First-principles data

Compound & System & Theory & Closest F···B contact distance among B atoms adjacent to F or to its site before relaxation [angstrom] & F–B bond-stretching force constant (closest B atom among the neighbours of F and of its original site) [eV/Å²] & Fluorine–boron separation (2nd–3rd closest B atoms neighbouring F or its initial position) [angstrom] & Longitudinal force constant between F and each of the 2nd to 3rd nearest B atoms neighboring it or its starting site [eV/Å²] & d(F–B) for the 4th closest B atom among the neighbours of F and of its initial site [angstrom] & Radial force constant for the 4th shortest F–B contact (counting B atoms neighbouring F or its unrelaxed site) [eV/Å²] \\
\hline
c-BAs & F-on-As substitution, off-site F, q = -1, total spin moment 1 μ$_{B}$ & GGA-PBEsol & 1.40 & 20.9 & 2.58 & 0.4 & 2.62 & 1.4 \\